DFT results

h-boron nitride [P63/mmc, hexagonal], complex of hydrogen in an interstitial position and a magnesium substitutional on boron, at the measured lattice, charge +1, spin 1/2, about C1 symmetry, nucleus: B with 3 N at 1.44 to 1.45 Å, 1.44 Å from the atom with the most spin; r2SCAN on HSE06 geometries (remark: in a test radical the isotropic part was over 25% off the all-electron value); ¹¹B isotropic HFCC -15.2 MHz; axial part b of the boron-11 hyperfine tensor (where A∥ = a + 2b) 4.50 MHz